Computed values

V$_{5}$S$_{8}$ in C2/m, Rh$_{S}$ defect (site 1 of 3), 1 out of 16
functional: r2SCAN+D3(BJ)
remark: doubtful: it includes the strain energy of another functional's geometry
energy of substitution: 3.02 eV

α-V$_{2}$O$_{5}$ in Pmmn, Cu$_{V}$ defect, 1 out of 8
functional: optB88-vdW
remark: doubtful: it includes the strain energy of another functional's geometry
energy of substitution: 9.94 eV

InGaZnO4 in R3m, B substituting for Ga, 1 in 4
functional: r2SCAN meta-GGA
energy of substitution: 1.38 eV

B2 VRu in Pm$\bar{3}$m, Sc$_{V}$ defect, 1 out of 16
functional: PET-MAD-S 1.6 (machine-learned potential)
energy of substitution: -0.86 eV

Sn$_{2}$Ge$_{3}$ in C2/m, Sb$_{Ge}$ defect (site 2 of 3), 1 out of 18
functional: AM05
remark: doubtful: it includes the strain energy of another functional's geometry
energy of substitution: 0.33 eV

SrCaRh2Ge2 in P4mm, Sc substituting for Ca, 1 in 4
functional: HSE06 hybrid DFT
energy of substitution: -0.19 eV

Zr2Si in I4/mcm, Rh substituting for Zr, 1 in 16
functional: HSE06 hybrid DFT
energy of substitution: 0.78 eV

orthorhombic SiSe$_{2}$, Ru$_{Si}$ defect, 1 out of 12
functional: HSE06+D3(BJ)
energy of substitution: 2.22 eV

UNi4In in F-43m, Pb substituting for In, 1 in 4
functional: OFR2
remark: doubtful: it includes the strain energy of another functional's geometry
energy of substitution: 0.69 eV

In$_{3}$SeF$_{7}$, Cl$_{F}$ defect (site 1 of 3) in a sheet, 1 out of 21
functional: SevenNet-0 (machine-learned potential)
energy of substitution: 1.59 eV

Ba$_{2}$FeWO$_{6}$ in Fm$\bar{3}$m, Cu$_{Fe}$ defect, 1 out of 4
functional: r2SCAN+rVV10
remark: doubtful: the run may have ended in a false, metastable or unconverged electronic or spin state
energy of substitution: 1.41 eV

Sc$_{4}$CoAl$_{3}$ in P4/mmm, Ru$_{Co}$ defect, 1 out of 4
functional: vdW-DF2
remark: doubtful: it includes the strain energy of another functional's geometry
energy of substitution: -0.71 eV

Ba2Pd6BAs in R-3m, P substituting for B, 1 in 4
functional: SevenNet-0 (machine-learned potential)
energy of substitution: -1.39 eV

SrPtZn in P63/mmc, Ga substituting for Zn, 1 in 8
functional: GGA-PBEsol
remark: doubtful
energy of substitution: -0.44 eV

ScIn$_{2}$Al$_{3}$N$_{6}$ in Cm, Hg$_{Al}$ defect (site 2 of 3), 1 out of 9
functional: HSE06 hybrid DFT
remark: doubtful: it includes the strain energy of another functional's geometry
energy of substitution: 7.16 eV

NiHfP$_{2}$ in P4/nmm, Au$_{Ni}$ defect, 1 out of 8
functional: PET-OMat-S (machine-learned potential)
energy of substitution: 2.25 eV

monoclinic WO$_{3}$ in P2$_{1}$/c, Sc$_{W}$ defect (site 1 of 2), 1 out of 8
functional: AM05
remark: doubtful: it includes the strain energy of another functional's geometry
energy of substitution: 3.44 eV

In$_{5}$Ga$_{2}$Sn$_{4}$ in C2/m, Ge$_{Sn}$ defect (8-fold site), 1 out of 12
functional: GGA-PBEsol
energy of substitution: 0.31 eV

Cs2ZnP2Se6 in P-1, Cl substituting for Se (site 1 of 6), 1 in 24
functional: N12
remark: doubtful: it includes the strain energy of another functional's geometry
energy of substitution: -0.15 eV

fergusonite LaNbO4 in C2/c, Au substituting for Nb, 1 in 4
functional: r2SCAN meta-GGA
remark: doubtful: the cells may differ in a second way, such as a distortion that only some of them made, so their differences needn't come from the stated change
energy of substitution: 12.40 eV

Cr3Ge in Pm-3n, Ag substituting for Cr, 1 in 24
functional: r2SCAN meta-GGA
remark: doubtful: it includes the strain energy of another functional's geometry
energy of substitution: 2.93 eV

dreyerite (BiVO$_{4}$), Nb$_{V}$ defect, 1 out of 6
functional: HSE06 hybrid DFT
remark: doubtful: it includes the strain energy of another functional's geometry
energy of substitution: -0.40 eV

Nb$_{3}$Bi in Pm$\bar{3}$n, Sb$_{Bi}$ defect, 1 out of 8
functional: r2SCAN meta-GGA
energy of substitution: -1.28 eV

Na$_{3}$InP$_{2}$O$_{8}$ in C2/m, N$_{O}$ defect (site 3 of 3), 1 out of 24
functional: GGA-PBEsol
energy of substitution: 4.98 eV

211 MAX phase V$_{2}$AlC, Zr$_{V}$ defect, 1 out of 16
functional: OFR2
remark: doubtful: it includes the strain energy of another functional's geometry
energy of substitution: 0.51 eV

Hf$_{2}$V$_{2}$C$_{3}$ in C2/m, Y$_{Hf}$ defect, 1 out of 10
functional: vdW-DF3-opt2
remark: doubtful: it includes the strain energy of another functional's geometry
energy of substitution: 1.36 eV

MgLa$_{2}$YO in P4/mmm, S$_{O}$ defect, 1 out of 6
functional: BEEF-vdW
remark: doubtful: it includes the strain energy of another functional's geometry
energy of substitution: 2.49 eV

breyite (CaSiO3) in P-1, Se substituting for O (site 1 of 9), 1 in 36
functional: HSE06 hybrid DFT
remark: doubtful: it includes the strain energy of another functional's geometry
energy of substitution: 4.87 eV

CrRh$_{2}$Sn in P4/mmm, Pt$_{Rh}$ defect, 1 out of 16
functional: r2SCAN meta-GGA
energy of substitution: -0.08 eV

6H-BaRuO$_{3}$, Se$_{O}$ defect (site 2 of 2), 1 out of 18
functional: optB86b-vdW
remark: doubtful: it includes the strain energy of another functional's geometry
energy of substitution: 4.33 eV

CaLa$_{3}$Se$_{4}$ in Cmmm, P$_{Se}$ defect (next to 2 Ca and 4 La), 1 out of 16
functional: HSE06 hybrid DFT
remark: doubtful: it includes the strain energy of another functional's geometry
energy of substitution: 0.54 eV

MgCd7Te8 in Fmm2, Sb substituting for Te (site 1 of 4), 1 in 24
functional: HSE06 hybrid DFT
energy of substitution: 2.09 eV